Q: What does r2SCAN meta-GGA give for Sc2TcIn (Fm-3m, no. 225)?
A: The formation energy is -0.38 eV/atom.

Task: estimate the r2SCAN meta-GGA result for ZrBe (Pm-3m).
Answer: formation energy -0.12 eV/atom